a mean-field microkinetic model on RPBE//rev-vdW-DF2 (worse than guessing on published processes) run on AB-type thermal ALD of HfSi (A = HfBr4, B = Si2H6) on Si-terminated HfSi(210) (lattice constants b < c < a), doses: 10 Pa for 2 s then 100 Pa for 10 s, with 5 s purges (remark: this model missed its lab check; some by-products' volatility is assumed; no growth of HfSi; that may be false, as this functional puts deposition too far uphill) finished: net growth per cycle (GPC) of Hf at 100 °C = 0.00 atoms/nm², net growth per cycle (GPC) of Si at 100 °C = 0.00 atoms/nm², net growth per cycle (GPC) of Hf at 200 °C = 0.00 atoms/nm², net growth per cycle (GPC) of Si at 200 °C = 0.00 atoms/nm², net growth per cycle (GPC) of Hf at 300 °C = 0.00 atoms/nm², net growth per cycle (GPC) of Si at 300 °C = 0.00 atoms/nm²
a mean-field microkinetic model on optB88-vdW//rev-vdW-DF2 (worse than guessing on published processes) run on thermal ALD of HfN on Hf/N-terminated HfN(100) from Hf(N(CH3)2)4, then NH3, then H2, doses: 10 Pa for 2 s then 100 Pa for 10 s then 100 Pa for 10 s, with 5 s purges (remark: this model missed its lab check; the model lacks some of a nitride's states, so a lack of growth may be false; growth from the precursor alone may be false; the model has no sink for the precursor's carbon, so any that stays limits growth; no growth of HfN, with solid C favoured; that may be false, as this functional puts deposition too far uphill) finished: net growth per cycle (GPC) of Hf at 200 °C = 0.054 atoms/nm², net growth per cycle (GPC) of N at 200 °C = 0.072 atoms/nm²